{"formula": "TiO2-II", "case": "point defect Ga_{Ti}, with 12.5% gallium", "xc": "PBEsol", "total spin magnetic moment of the cell [μ_B]": 0.928, "maximum local spin moment [μ_B]": 0.115}
{"formula": "PtBi2(100) surface", "sg": "I4/mmm", "case": "slab thickness = 8.5 Å", "xc": "PBEsol", "mean nearest-neighbor separation [Å]": 2.846, "vertical distance between the film's topmost and bottommost nuclei [Å]": 6.640, "shortest nearest-neighbor distance [Å]": 2.716}
{"formula": "Au3Cd2(001) surface", "sg": "C2/m", "case": "slab thickness = 14.2 Å", "xc": "PBEsol", "surface energy [J/m^2]": 0.9}
{"formula": "Ga2AlPSb2", "sg": "P3m1", "case": "neutral point defect Al_{Sb} (next to 1 Al and 3 Ga), 24-atom supercell, elemental reference states", "xc": "PBEsol", "formation enthalpy [eV]": 1.6}